{"formula": "K2AlF5", "sg": "P4/mmm", "case": "neutral K interstitial, 32-atom cell", "xc": "DFT (PBEsol)", "remark": "doubtful", "total spin moment ms of the cell [Bohr magnetons]": 0.111, "highest spin magnetic moment among all atomic sites [Bohr magnetons]": 0.001}
{"formula": "Ge11Si", "sg": "No. 156", "case": "neutral copper at an interstitial site (Cu_i), supercell of 36 atoms", "xc": "DFT (PBEsol)", "remark": "doubtful", "total spin moment ms of the cell [Bohr magnetons]": 0.234, "highest spin magnetic moment among all atomic sites [Bohr magnetons]": 0.031}
{"formula": "ordered W0.5Mo0.5O3", "sg": "No. 35", "case": "nitrogen on the oxygen site (NO) (site 3 of 4), 4.17% N-doped", "xc": "DFT (PBEsol)", "total spin moment ms of the cell [Bohr magnetons]": 1, "highest spin magnetic moment among all atomic sites [Bohr magnetons]": 0.407}
{"formula": "Si2CO6", "sg": "No. 5", "case": "aluminum on the carbon site (AlC), substitution level 1/4", "xc": "DFT (PBEsol)", "remark": "doubtful", "total spin moment ms of the cell [Bohr magnetons]": 0.926}
{"formula": "ferroelectric LiNbO3", "sg": "R3c", "case": "neutral Nb-on-Li antisite, 40-atom cell", "xc": "PW91", "total spin moment ms of the cell [Bohr magnetons]": 1.992, "highest spin magnetic moment among all atomic sites [Bohr magnetons]": 0.737}
{"formula": "InAlO3", "sg": "P63/mmc", "case": "neutral In vacancy, 30-atom cell", "xc": "DFT (PBE)", "total spin moment ms of the cell [Bohr magnetons]": 2.998, "highest spin magnetic moment among all atomic sites [Bohr magnetons]": 0.278}
{"formula": "ordered Hf0.5Zr0.5Br4", "sg": "No. 3", "case": "tellurium on the bromine site (TeBr) (site 2 of 4), substitution level 1/32", "xc": "r2SCAN+D3(BJ)", "total spin moment ms of the cell [Bohr magnetons]": 1, "highest spin magnetic moment among all atomic sites [Bohr magnetons]": 0.421}
{"formula": "LaLuSi2O7", "sg": "C2", "case": "Al substituting for Si, 25% Al", "xc": "r2SCAN meta-GGA", "total spin moment ms of the cell [Bohr magnetons]": 0.992, "highest spin magnetic moment among all atomic sites [Bohr magnetons]": 0.188}
{"formula": "CrVS4", "sg": "No. 187", "case": "neutral antisite chromium on the vanadium sublattice (Cr_V), supercell of 24 atoms", "xc": "r2SCAN+rVV10", "remark": "doubtful", "total spin moment ms of the cell [Bohr magnetons]": 2.653}
{"formula": "W3S4Se2", "sg": "No. 8", "case": "neutral antisite tungsten on the selenium sublattice (WSe) (site 2 of 2), supercell of 27 atoms", "xc": "DFT (PBE)", "total spin moment ms of the cell [Bohr magnetons]": 2, "highest spin magnetic moment among all atomic sites [Bohr magnetons]": 1.983}
{"formula": "ZnSiN2", "sg": "R3m", "case": "B substituting for Si, 25% B", "xc": "DFT (PBEsol)", "remark": "doubtful", "total spin moment ms of the cell [Bohr magnetons]": 0.168, "highest spin magnetic moment among all atomic sites [Bohr magnetons]": 0.039}
{"formula": "ordered HfS1.6Se0.4", "sg": "No. 164", "case": "iodine on the selenium site (ISe), substitution level 1/6", "xc": "PBE+D3(BJ)", "remark": "doubtful", "total spin moment ms of the cell [Bohr magnetons]": 0.445, "highest spin magnetic moment among all atomic sites [Bohr magnetons]": 0.064}
{"formula": "CdMg2O3", "sg": "No. 119", "case": "copper on the magnesium site (CuMg), 25% Cu-doped", "xc": "r2SCAN+D3(BJ)", "total spin moment ms of the cell [Bohr magnetons]": 1, "highest spin magnetic moment among all atomic sites [Bohr magnetons]": 0.659}
{"formula": "willemite-II Si3N4", "case": "carbon on the nitrogen site (CN), substitution level 1/16", "xc": "DFT (PBEsol)", "total spin moment ms of the cell [Bohr magnetons]": 0.999, "highest spin magnetic moment among all atomic sites [Bohr magnetons]": 0.337}
{"formula": "ferroelectric orthorhombic HfO2", "case": "niobium on the hafnium site (NbHf), substitution level 1/8", "xc": "DFT (PBEsol)", "total spin moment ms of the cell [Bohr magnetons]": 1, "highest spin magnetic moment among all atomic sites [Bohr magnetons]": 0.423}
{"formula": "Cd5HgS5Se", "sg": "No. 156", "case": "neutral cadmium vacancy (VCd) (site 1 of 5), supercell of 36 atoms", "xc": "r2SCAN meta-GGA", "remark": "doubtful: the moment doesn't fit the electron count, so bands are partly filled on this k-mesh", "total spin moment ms of the cell [Bohr magnetons]": 0.875, "highest spin magnetic moment among all atomic sites [Bohr magnetons]": 0.104}
{"formula": "sapphire (Al2O3)", "case": "zirconium on the aluminum site (ZrAl), substitution level 1/16", "xc": "DFT (PBE)", "total spin moment ms of the cell [Bohr magnetons]": 1, "highest spin magnetic moment among all atomic sites [Bohr magnetons]": 0.560}
{"formula": "m-ZrO2", "case": "nitrogen on the oxygen site (NO) (4-fold site), substitution level 1/16", "xc": "DFT (PBE)", "total spin moment ms of the cell [Bohr magnetons]": 0.999}
{"formula": "MgZn4O5", "sg": "Imm2", "case": "Fe substituting for Zn (site 2 of 2), 25% Fe", "xc": "r2SCAN meta-GGA", "remark": "doubtful: the moment doesn't fit the electron count, so bands are partly filled on this k-mesh", "total spin moment ms of the cell [Bohr magnetons]": 4.109, "highest spin magnetic moment among all atomic sites [Bohr magnetons]": 3.617}
{"formula": "NaLiAsPN4", "sg": "No. 82", "case": "sulfur on the nitrogen site (SN), substitution level 1/16", "xc": "DFT (PBEsol)", "remark": "doubtful", "total spin moment ms of the cell [Bohr magnetons]": 0.500, "highest spin magnetic moment among all atomic sites [Bohr magnetons]": 0.076}
{"formula": "Sr2RuSnO6", "sg": "I4/m", "case": "Ga substituting for Ru, 1 in 4", "xc": "HSE06 hybrid DFT", "total spin moment ms of the cell [Bohr magnetons]": 7, "highest spin magnetic moment among all atomic sites [Bohr magnetons]": 1.656}
{"formula": "ordered Ga0.8Al0.2P0.2As0.8", "sg": "No. 1", "case": "neutral arsenic vacancy (VAs) (site 1 of 4), supercell of 30 atoms", "xc": "DFT (PBE)", "remark": "doubtful: the moment doesn't fit the electron count, so bands are partly filled on this k-mesh", "total spin moment ms of the cell [Bohr magnetons]": 0.778, "highest spin magnetic moment among all atomic sites [Bohr magnetons]": 0.050}
{"formula": "GaAl2N3", "sg": "Cm", "case": "neutral H interstitial, 24-atom cell", "xc": "DFT (PBE)", "total spin moment ms of the cell [Bohr magnetons]": 0.954, "highest spin magnetic moment among all atomic sites [Bohr magnetons]": 0.231}
{"formula": "ordered Ba0.5Ca0.5Ga2O4", "sg": "No. 44", "case": "neutral gallium vacancy (VGa), supercell of 28 atoms", "xc": "DFT-LDA", "total spin moment ms of the cell [Bohr magnetons]": 3, "highest spin magnetic moment among all atomic sites [Bohr magnetons]": 0.380}
{"formula": "ordered MgSn0.5Ge0.5O3", "sg": "No. 146", "case": "boron on the tin site (BSn), substitution level 1/4", "xc": "DFT (PBEsol)", "total spin moment ms of the cell [Bohr magnetons]": 1, "highest spin magnetic moment among all atomic sites [Bohr magnetons]": 0.291}
{"formula": "Ba2LuNbO6", "sg": "Fm-3m", "case": "neutral Lu-on-Ba antisite, 30-atom cell", "xc": "DFT (PBEsol)", "remark": "doubtful", "total spin moment ms of the cell [Bohr magnetons]": 0.059, "highest spin magnetic moment among all atomic sites [Bohr magnetons]": 0.020}
{"formula": "Al2TaNbN4O2", "sg": "P1", "case": "neutral N vacancy (site 1 of 4), 30-atom cell", "xc": "DFT (PBEsol)", "total spin moment ms of the cell [Bohr magnetons]": 1, "highest spin magnetic moment among all atomic sites [Bohr magnetons]": 0.129}
{"formula": "SiC", "sg": "R3m", "case": "In substituting for Si, under +2% of biaxial strain in the (111) plane, 1 in 16", "xc": "DFT (PBE)", "remark": "doubtful", "total spin moment ms of the cell [Bohr magnetons]": 0.202, "highest spin magnetic moment among all atomic sites [Bohr magnetons]": 0.021}
{"formula": "Ge5SiN8", "sg": "F-43m", "case": "C substituting for N (next to 4 Ge), 3.12% C", "xc": "DFT-LDA", "total spin moment ms of the cell [Bohr magnetons]": 1, "highest spin magnetic moment among all atomic sites [Bohr magnetons]": 0.380}
{"formula": "Ti2Pt2AlP", "sg": "No. 160", "case": "cobalt on the platinum site (CoPt) (next to 1 Al, 3 P and 4 Ti), substitution level 1/8", "xc": "DFT (PBEsol)", "remark": "doubtful: the moment doesn't fit the electron count, so bands are partly filled on this k-mesh", "total spin moment ms of the cell [Bohr magnetons]": 0.778, "highest spin magnetic moment among all atomic sites [Bohr magnetons]": 0.097}
{"formula": "RbNaHI", "sg": "No. 99", "case": "tellurium on the iodine site (TeI), 12.5% Te-doped", "xc": "DFT (PBE)", "total spin moment ms of the cell [Bohr magnetons]": 1, "highest spin magnetic moment among all atomic sites [Bohr magnetons]": 0.278}
{"formula": "Zr2S3Se", "sg": "P3m1", "case": "neutral Se vacancy, 24-atom cell", "xc": "rSCAN", "remark": "doubtful: the moment doesn't fit the electron count, so bands are partly filled on this k-mesh", "total spin moment ms of the cell [Bohr magnetons]": 1.766, "highest spin magnetic moment among all atomic sites [Bohr magnetons]": 0.264}